DFT results

r²SCAN+rVV10 run on wurtzite-phase ZnO(0001) after fluorination, with 5.6 bridging F per nm², etch step *ZnF + HCl(g) → *ZnF-Cl + H (on 1 F), where Cl is shared with Zn (HCl splitting its H-Cl bond), r(Zn–O) 1.93, 1.93 and 1.94 Å, r(Zn–F) 2.07 Å in the initial state, 1.08 nm² cell (remark: not checked against measurements; the polar slab has an unscreened field) finished: reaction energy from separated reactants to product = -1.20 eV
PBEsol on rescaled r²SCAN geometries run on an extra H atom in amorphous W64B20N16, in one cell, at the most stable site, with nearby atoms W 1.83, W 1.85, W 1.89 Å away, without zero-point energy (remark: not checked against measurements; a learned potential made the glass) finished: dissolution energy per atom from gaseous H2 at the most stable site = -0.22 eV
r²SCAN+rVV10 run on hydroxylated monoclinic ZrO2 (-111) with terminal OH, bridging OH and H2O densities of 2.3, 2.3 and 2.3 nm⁻² respectively, reaction O-H* + Ti(OiPr)4 → O-Ti(OiPr)3* + iPrOH (first ligand exchange), surface cell area 1.33 nm² (remark: this method missed its lab check on barriers; the path ends above the lowest product, and the step's own rise may be far lower) finished: effective energy barrier including the desorption step (largest climb from any state to any later state) = 1.68 eV
r²SCAN with semicore states run on amorphous In-Ga-O with In:Ga = 2:1, O atom (bonded to 4 In at 2.08 to 2.33 Å), pristine, quenched model 8 (remark: such values missed their lab check; a learned potential made the glass) finished: ¹⁷O quadrupolar coupling constant C_Q = 3.05 MHz
LAK on r²SCAN geometries run on amorphous Ga-Zn-O with Ga:Zn = 5:1, Ga atom (bonded to 5 O; 2.38 Å from the defect) at interstitial H (charge +1; as a hydroxyl; nearest metals Ga at 2.4 Å, Ga at 2.4 Å, Ga at 2.6 Å, Zn at 2.7 Å and Zn at 3.1 Å) (remark: such values missed their lab check; a learned potential made the glass) finished: ⁷¹Ga NMR quadrupolar coupling parameter C_Q = 12.9 MHz
harmonic transition-state theory on optB88-vdW//rev-vdW-DF2 run on CH3CH2I* → C2H5* + I* on Ir(111) with 1.9 hfac ligands per nm² preadsorbed, 1.61 nm² cell, hfac: hexafluoroacetylacetonate (remark: the same calculation in rev-vdW-DF2 missed its lab check on clean surfaces' barriers; any barrier to entering the layer is left out; further bonds break past the saddle) finished: log10 of the reactive sticking probability at 300 °C, assuming no blocking by the layer = 0.0
r2SCAN meta-GGA run on amorphous In-Ga-O with In:Ga = 1:2, Ga atom (with a share of the trapped electrons; neighbours O at 1.84, 1.89 and 1.94 Å; nearest metal In at 2.55 Å; 1.39 Å from the defect) at an O vacancy (charge 0; the missing O was bonded to 2 In and 1 Ga; nearest metals Ga at 1.4 Å, In at 2.1 Å, In at 2.5 Å, Ga at 2.9 Å and Ga at 3.3 Å) (remark: a learned potential made the glass) finished: s-electron gain inside the atomic sphere vs. the same atom with no defect = 0.14
LAK on r²SCAN geometries run on amorphous InGaZnO4 of low density (5.24 g/cm³), O atom (neighbours Ga at 1.79 Å (which has 4 O), Ga at 1.92 Å (5 O), In at 2.23 Å (4 O); 3.41 Å from the defect) at an O vacancy with one H 3.9 Å away (charge 0; as H on metal; the missing O was bonded to 1 In, 2 Ga and 1 Zn; the metals nearest to the vacant site are In at 2.0 Å, Zn at 2.3 Å, Zn at 2.4 Å, In at 2.6 Å and Zn at 3.5 Å) (remark: not checked against measurements; a learned potential made the glass; it may ionize in a larger cell; this form is never the stable one in HSE06) finished: isotropic hyperfine interaction constant of the ¹⁷O nucleus = -43.2 MHz, smallest-magnitude principal value of the ¹⁷O hyperfine tensor = -36.3 MHz, intermediate-magnitude principal value of the ¹⁷O hyperfine tensor = -37.0 MHz, ¹⁷O hyperfine principal value (largest in magnitude) = -56.4 MHz
HSE06 on r²SCAN geometries run on amorphous In-Ga-Zn-O (In:Ga:Zn = 3:1:2), O atom (bonded to 2 In and 1 Ga; 3.37 Å from the defect) at an O vacancy with one H 2.1 Å away (charge -1; as H on metal; the missing O was bonded to 3 In; the metals nearest to the vacant site are In at 1.8 Å, In at 2.1 Å, In at 2.5 Å, In at 3.7 Å and In at 3.7 Å) (remark: such values missed their lab check; a learned potential made the glass; the structure isn't a minimum in HSE06; it may ionize in a larger cell; metals trap two of the electrons, and in HSE06 such forms are almost never as stable as charge +1) finished: ¹⁷O quadrupolar coupling constant C_Q = 5.68 MHz
HSE06 hybrid DFT run on O vacancy with 2 N in place of 2 O beside it near the interface of amorphous Al2O3 on β-Ga2O3(-201), 1.1 Å into β-Ga2O3 from interface 1 (remark: one site in one model; the defect moves or rebonds away from this site; includes a wider rearrangement of the stack; not checked against measurements) finished: passivation reaction energy (negative if exothermic) exchanging atoms with N2 molecules and O2 molecules (Fermi level at mid-gap of β-Ga2O3) = 9.07 eV
LAK on r²SCAN geometries run on InAlP2:Be (P-4m2, 12.5% of In sites, [Be] = 1.4×10²¹ cm⁻³), ordered alloy, neutral dopants in a periodic supercell, undoped r2SCAN lattice parameters, without SOC (remark: not checked against measurements) finished: hole–dopant scattering potential (rms matrix element × cell volume) for states 0.78 Å⁻¹ apart and 0.21 eV from the band edge = 3 eV Å³
r²SCAN ΔSCF on r²SCAN+rVV10 geometries run on bare, unpassivated (001) surface of the C54 polymorph of TiSi2, surface Ti atom (bonded to 6 Si, and to O of the adsorbate; 0.1 Å below the adsorbate-free surface's top heavy atom) beside reacted Mo(CO)6 (split into C6MoO5 (on Si and Ti) and O (on Si and Ti)), θ = 0.64 nm⁻² (remark: its lab check passed, but had no case like this; the thin slab distorts; the surface is metastable, as it has a lower form; its calibration, in a metal, may not carry over; other products may be lower) finished: Ti 2p3/2 BE (vs. EF, one-point calibration to experiment) = 453.78 eV
HSE06 hybrid DFT run on monoclinic hafnium dioxide, W_Hf-H_i associate, charge +1, spin 1, about C1 symmetry, nucleus: W with 7 O at 2.01 to 2.19 Å, part of the defect and with the most spin (remark: transition-metal guests' couplings missed their lab check; much of the isotropic part may be the PAW potential's error; the PAW potential made test molecules' isotropic parts too large; the orbital term is left out, and may be large; the isotropic part lacks core polarization; in a test radical the isotropic part was over 25% off the all-electron value) finished: ¹⁸³W isotropic hyperfine coupling constant = -180 MHz
DFT (PBEsol) run on (101) surface of α-cristobalite SiO2 with 4.9 Q³ silanols/nm², band of the wag of CH2 bonded to C and O (mixed with the umbrella of CH3 bonded to C; 3 modes per cell) at the reacting site after the step O-H* + Hf(OEt)4 → O-Hf(OEt)3* + EtOH, 1.6 nm² supercell (remark: not checked against measurements; the product may have lower forms) finished: infrared intensity per cell for polarization perpendicular to the surface = 9.3 km/mol
harmonic transition-state theory on optB88-vdW//rev-vdW-DF2 run on formation of Ta(NH2)I2* and HI* from Ta(NH2)I3* and H* on the nitrogen-terminated (10-11) facet of ε-TaN (remark: the same calculation in rev-vdW-DF2 missed its lab check on barriers; the path's real top is probably higher; only an estimate, as no saddle converged) finished: log10 of the forward rate constant in site⁻¹ s⁻¹ at 200 °C and unit coverages = -9.2, log10 of the forward rate constant in site⁻¹ s⁻¹ at 300 °C and unit coverages = -5.3, log10 of the forward rate constant in site⁻¹ s⁻¹ at 400 °C and unit coverages = -2.6, log10(k_rev/s⁻¹) at 300 °C, per site at unit coverages = 11.2
PBEsol ΔSCF on r²SCAN+rVV10 geometries run on uncovered (110) face of molybdenum, surface Mo atom (bonded to 10 Mo, and to 2 C of the adsorbate; 0.2 Å above the adsorbate-free surface's top heavy atom; one of 2 alike) beside intact adsorbed Cr(CO)6, θ = 0.89 nm⁻² (remark: its lab check passed, but had no case like this) finished: Mo 3d5/2 BE (vs. EF, one-point calibration to experiment) = 227.88 eV, Mo 3d5/2 binding energy shift relative to the substrate peak = -0.02 eV